DFT results

(101)-oriented alpha-cristobalite SiO2 with a silanol number of 4.9 OH/nm2 (all single silanols), reaction O-Ta(NMe2)4* → O-Ta(NMe2)2(NMeCH2)* + HNMe2 (hydrogen transfer between ligands; following O-H* + Ta(NMe2)5 → O-Ta(NMe2)4* + HNMe2; the grafted Ta is bonded to one O of the surface), A_cell = 1.63 nm² by HSE06-D3(BJ)//r2SCAN+rVV10 -> calculated gap of the thin slab with its surface states (before the step) 4.72 eV, highest occupied level of the slab (before the step, relative to vacuum) -5.68 eV, lowest unoccupied level of the slab (before the step, relative to vacuum) -0.96 eV, calculated gap of the thin slab with its surface states (at the transition state) 4.10 eV, calculated gap of the thin slab with its surface states (after the step, with any gaseous product gone) 4.98 eV, highest occupied level of the slab (after the step, with any gaseous product gone, relative to vacuum) -5.92 eV